DFT results

Compound; Case; Functional; Remark; Binding energy of NH at the defect relative to a free NH radical (positive if bound), same charge -2 before and after [eV]; Binding energy (positive if bound) relative to a free NH radical (Fermi level at the CBM of monolayer WSe2) [eV]
Se vacancy with added NH near the interface of amorphous HfO2 on monolayer WSe2; 1.6 Å from interface 1 in monolayer WSe₂; HISS; "one site in one model; the passivant doesn't stay bonded at the defect; not checked against measurements"; 5.52; 5.52